* F-covered amorphous Al2O3 (7.2 F atoms/nm²), reaction Al(acac)3* → Al vacancy + Al(acac)3(g) at a top Al atom (originally bonded to 2 O and 2 F), 1.11 nm² slab cell: r2SCAN+rVV10 (remark: not checked against measurements; a state may be metastable; crowded by its periodic images; one patch of a glass that a learned potential made; the surface is metastable, as it has a lower form) energy change on desorption of the etch product 2.34 eV
* alpha-AlF3 (01-12) slab with one surplus AlF3 formula unit on the surface, reaction Al(acac)2* + F* → AlF(acac)2(g) at the added Al atom (originally bonded to 5 F), 1.92 nm² slab cell: rev-vdW-DF2//r2SCAN+rVV10 (remark: not checked against measurements; a state may be metastable) energy change on desorption of the etch product 3.20 eV